First-principles data

| Formula | Symmetry | System | Theory | Remark | Result |
|---|---|---|---|---|---|
| GaN | - | substitutional technetium impurity at the gallium site, net spin moment: 1 μB for charge +1, 0 μB for charge 0 | DD-r2SCAN | such values missed their lab check | emission FWHM at 0 K for electron capture in charge state +1 0.42 eV; full width at half maximum of the emission band at 0 K for hole capture at charge 0 0.42 eV |
| β-Si3N4 | - | substitutional antimony impurity at the silicon site, net spin moment: 0 μB for charge +1, 1 μB for charge 0 | HISS | one charge is never the lowest (negative U); such values missed their lab check | emission FWHM at 0 K for electron capture in charge state +1 0.55 eV; full width at half maximum of the emission band at 0 K for hole capture at charge 0 0.63 eV |
| 4H-SiC | P63mc | complex formed by a vacant carbon site and a vacant carbon site, kk configuration on C sites, total magnetic moment 1 μ_B for q = +1 and 0 μ_B for q = 0 | r2SCAN | such values missed their lab check | emission FWHM at 0 K for electron capture in charge state +1 0.38 eV; full width at half maximum of the emission band at 0 K for hole capture at charge 0 0.37 eV |
| monoclinic HfO2 | P21/c | F on O's site next to interstitial H, on the O site with 3 Hf neighbours at a mean 2.08 Å, net spin 1 μB at charge -1 and 0 μB at charge -2, in a metastable form at charge -2 | HISS | one charge is never the lowest (negative U); the host also self-traps holes; such values missed their lab check | full width at half maximum of the emission band at 0 K for hole capture at charge -2 0.50 eV |
| ordered Hf0.5Zr0.5O2 | Pc | vacant oxygen site, 2Hf+1Zr-coordinated O site (mean 2.11 Å), net spin polarization 0 μB in the +2 charge state and 1 μB in the +1 charge state | r2SCAN | the host also self-traps holes; such values missed their lab check | full width at half maximum of the emission band at 0 K for hole capture at charge +1 0.49 eV |
| β-Ga2O3 | C2/m | vacant gallium site, gallium site having 4 oxygen neighbours, mean distance 1.84 Å, excess of spin-up over spin-down worth 2 μB at charge -1 and 1 μB at charge -2, charge -2 relaxed to a metastable form | r2SCAN | one charge is never the lowest (negative U); such values missed their lab check | emission FWHM at 0 K for electron capture in charge state -1 0.41 eV |
| A-La2O3 | - | vacant oxygen site, oxygen site having 4 lanthanum neighbours, mean distance 2.39 Å, excess of spin-up over spin-down worth 1 μB at charge -1 and 2 μB at charge -2, charge -1 relaxed to a metastable form | HSE06 | one charge is never the lowest (negative U); the spin is unsure; the host also self-traps holes; such values missed their lab check | full width at half maximum of the emission band at 0 K for hole capture at charge -2 0.38 eV |
| InGaZnO4 | P2/m | substitutional iridium impurity at the gallium site, ordered cations, spin moment of 1 μB in the +3 charge state and 0 μB in the +2 charge state | DD-r2SCAN | such values missed their lab check | emission FWHM at 0 K for electron capture in charge state +3 0.48 eV |
| diamond cubic Si | Fd-3m | C on Si's site next to interstitial H, net spin 1 μB at charge 0 and 0 μB at charge -1 | HISS | such values missed their lab check | full width at half maximum of the emission band at 0 K for hole capture at charge -1 0.15 eV |
| cubic diamond (C) | - | substitutional beryllium, net spin moment: 1 μB for charge -1, 0 μB for charge -2 | DD-r2SCAN | such values missed their lab check | emission FWHM at 0 K for electron capture in charge state -1 0.51 eV; full width at half maximum of the emission band at 0 K for hole capture at charge -2 0.45 eV |
| sinoite (Si2N2O) | - | substitutional zinc impurity at the silicon site, spin-polarized, total moment 2 μB at charge state 0 and 1 μB at charge state -1, not the lowest-energy structure but a metastable one at charge state -1 | HISS | such values missed their lab check | emission FWHM at 0 K for electron capture in charge state 0 0.67 eV |
| α-Al2O3 | R-3c | substitutional phosphorus impurity at the oxygen site, net spin moment: 0 μB for charge +5, 1 μB for charge +4 | HSE06 | it has rearranged away from the named sites; an unsure charge correction; such values missed their lab check | emission FWHM at 0 K for electron capture in charge state +5 0.69 eV |